Compound  Case  Method  Remark  Weight of the assigned motion in the band [%]
a-SiO2 with 4.1 surface OH sites per nm²  band of the bend of OH bonded to Si (mixed with the Si-O stretch of OH bonded to Si; the 3rd highest in wavenumber of 3 such; 2 modes per cell) at the reacting site after the step O-H* + SiMe3Cl → O-SiMe3* + HCl, A_cell = 1.5 nm²  r2SCAN+rVV10  one small patch, and a learned potential made the glass; the product may have lower forms  39